Calculated properties

a 5-atom Pd cluster on β-Si3N4(10-10) with 4.5 NH2 and 4.5 NH per nm² (lowest heaped or upright form) was studied in r²SCAN+rVV10, where its shortest Pd-Pd bond length in the cluster equals 2.50 angstrom, its closest contact with a surface N atom equals 2.12 angstrom, its qB(cluster) equals -0.23 e, its Σm_Hirshfeld over the cluster atoms (spin only) equals 2.0 Bohr magnetons and its cluster/support interaction energy with the isolated cluster kept at its adsorbed geometry (positive for attraction) equals 3.88 eV.